DFT results

Crystal & Symmetry & Theory & Average electron effective mass [m0] \\
\hline
Cs2KCeF6 & Fm-3m & r2SCAN+U & 5.00 \\
Au3P11 & Cm & DFT (r2SCAN) & 0.53 \\
IrF3 & C2/m & r2SCAN+rVV10 & 2.40 \\
NaTcCl5 & C2/c & r2SCAN+rVV10 & 1.80 \\
Fr2TlInCl6 & Fm-3m & r2SCAN+rVV10 & 0.39 \\
Y4Al4O11 & P1 & DFT (r2SCAN) & 2.20 \\
Zn2Fe(PO4)2 & P-1 & r2SCAN+U & 0.44 \\
SrPbBr4 & P2/m & r2SCAN+rVV10 & 0.82 \\
LaAg5S4 & C2/m & DFT (r2SCAN) & 0.17 \\
ordered Mg0.5Zn0.5Se & Cm & r2SCAN+rVV10 & 0.18 \\
Tl3VCl7 & Cm & r2SCAN+U+rVV10 & 1.90 \\
CaMgCdF6 & P42nm & DFT (r2SCAN) & 0.61 \\
YAgSeS & R-3m & DFT (r2SCAN) & 0.40 \\
Cs2KPuBr6 & Fm-3m & r2SCAN+rVV10 & 42.00 \\
Na2LiTiCl6 & P1 & r2SCAN+U & 16.00 \\
SrNi3(CO3)4 & R32 & r2SCAN+U & 8.20 \\
HgIn2TeS3 & P1 & r2SCAN+rVV10 & 0.17 \\
Li2UO3 & Cmmm & r2SCAN+U & 5.10 \\
Ba2CaGa2O6 & I4/mmm & DFT (r2SCAN) & 0.39 \\
RbNbO(AsO4)Cl & P4/nmm & DFT (r2SCAN) & 3.40 \\
Fr2ReI6 & Fm-3m & r2SCAN+rVV10 & 1.40 \\
Mn2As2O7 & C2/m & r2SCAN+U & 0.41 \\
MgV5O12 & P1 & r2SCAN+U & 4.80 \\
CuP4S3Br & Cmce & r2SCAN+rVV10 & 1.60 \\
C5H5NO2 & P212121 & r2SCAN+rVV10 & 5.00 \\
Mg2ZnN2 & C2/m & DFT (r2SCAN) & 0.23 \\
KTaSBr4 & C2 & r2SCAN+rVV10 & 1.40 \\
PbEu3I8 & P3m1 & r2SCAN+rVV10 & 0.45 \\
NaPbCrCl6 & P-31c & r2SCAN+U+rVV10 & 5.50 \\
YAu2O4 & C2/c & DFT (r2SCAN) & 3.30 \\
Cs4HBr2Cl & P2/m & r2SCAN+rVV10 & 0.75 \\
Bi5Ga3Cl12 & R-3c & r2SCAN+rVV10 & 4.90 \\